First-principles data

According to HSE, a Si interstitial defect (Si_i) in alpha-arsenic(III) telluride (remark: the guest may have taken a host atom's site) has a nearest-neighbour Si–As distance, charge state +2 of 2.39 Å.